Within rev-vdW-DF2 on r2SCAN+rVV10 geometries, the reaction Sr-O + H2O → Sr-OH + H-O of one molecule with one Sr-O bond in a-SrTiO3 (at one 2.63 Å bond picked for a low transition state, with the attacked Sr bonded to 7 O, and the leaving O to 1 Ti and 3 Sr at angles of 90°, 118° and 145° to the bond) (remark: not checked against measurements; a learned potential made the glass; other bonds change too; the search is unsure in glasses with a metal) is found to have a pre-reactive complex energy relative to the separated reactants (free molecule and empty glass) of -0.93 eV.